| formula | case | functional | remark | thermochemical threshold energy at 0 K [eV] |
|---|---|---|---|---|
| Br-loss channel forming GeF2Br⁻ in DEA to gaseous GeF2Br2 | - | r2SCAN-D4//ωB97X-D3(BJ) | not checked against measurements | -0.44 |
| the gas-phase ion-pair formation e⁻ + Mo(PF3)3 → Mo(PF3)2⁺ + PF3⁻ + e⁻ | - | r2SCAN-D4//ωB97X-D3(BJ) | not checked against measurements; a ground state's spin is unsure | 9.83 |
| gas-phase dissociative electron attachment e⁻ + InCl2(dmp) → InCl(dmp) + Cl⁻ | dmp: 3-dimethylaminopropyl | ωB97M-V//ωB97X-D3(BJ) | not checked against measurements | 0.68 |
| gas-phase DEA pathway of Mo(C6H6)(CO) with Mo(CO)⁻ as the ionic fragment and C6H6 as the neutral fragment | - | ωB97M-V//ωB97X-D3(BJ) | not checked against measurements; the double hybrid and the other functionals disagree; a ground state's spin is unsure; spin-contaminated | 1.82 |